Calculated properties

I/Ge(100)-(2×1) with I-Ge-Ge-I dimers, etch step (*Ge)2(*GeI)GeI + I2(g) → (*Ge)(*GeI)GeI2 + *GeI (I2 breaking the Ge-Ge back bond), 1.28 nm² cell by rev-vdW-DF2//r2SCAN+rVV10 (remark: not checked against measurements) -> adsorption energy E_ads before reaction (negative = exothermic) -0.38 eV, reaction energy ΔEr (product relative to isolated reactants) 0.95 eV
amorphous Al₂O₃ with an unpassivated surface, ligand transfer O* + NbCl5 → O-NbCl4* + Cl*, which hands Cl to a top Al atom (originally bonded to 3 O), 1.11 nm² cell by HSE06-D3(BJ)//r2SCAN+rVV10 (remark: not checked against measurements; a ligand has nearly transferred in the adsorbed state; one patch of a glass that a learned potential made) -> E_ads before reaction (negative = bound) -3.01 eV
α-cristobalite SiO₂(101) surface with 4.9 single silanol groups/nm², reaction O-H* + Ti(C5Me5)(OMe)3 → O-Ti(C5Me5)(OMe)2* + MeOH (first ligand exchange), 1.63 nm² cell by HSE06-D3(BJ)//r2SCAN+rVV10 with a ωB97M-V cluster correction (remark: not checked against measurements) -> adsorption energy E_ads of the reactant (negative = exothermic) -1.33 eV, E(separated products) − E(separated reactants) -1.22 eV, ΔE (separated reactants → adsorbed products, before desorption) -1.71 eV, desorption energy of the gas-phase product 0.50 eV
Si(111), with one Br on each top Si atom, etch step (*Si)3SiBr + H2O(g) → (*Si)3Si(OH) + HBr(g) (H2O replacing Br), 1.15 nm² cell by RPBE//r2SCAN+rVV10 (remark: not checked against measurements) -> adsorption energy E_ads before reaction (negative = exothermic) 0.03 eV, E(separated products) − E(separated reactants) -0.11 eV, energy of the adsorbed products relative to the separated reactants -0.12 eV, desorption energy of the gas-phase product 0.01 eV